According to rev-vdW-DF2, AgBiSCl2 (Cmcm) has a calculated widest gap in the density of states around E_F of 1.044 eV and a calculated energy separation between the highest filled and lowest empty states of 1.044 eV.

At the HSEsol level, RbLuSe2 (R-3m) shows a calculated widest gap in the density of states around E_F of 2.884 eV and a calculated energy separation between the highest filled and lowest empty states of 2.884 eV.